Calculated properties

Q: What does rev-vdW-DF2 give for the surface reaction MoF$_6$_ads → MoF$_5$_ads + F_ads on Mo(110) with 14.3 × 10¹⁴ cm⁻² of preadsorbed Al (lateral cell area: 1.12 nm²) (remark: the saddle is mainly another motion than the bond's breaking)?
A: The Mo-F bond length in the transition state (breaking bond) is 2.18 Å, the transition-state imaginary-mode wavenumber with immobile slab atoms, sign dropped is 25 cm-1, the Q$_{ads}$^TS (Bader, net) is -2.20 e and the ZPE correction to the forward barrier is 0.02 eV.